DFT results

We ran DFT-r2SCAN on AsCsGe5La12O13Zn6 (P2_1/m, monoclinic) and found that its density is 6.27 g/cm³, its energy above competing phases is 15 meV/atom and its cohesive energy is 5.43 eV/atom.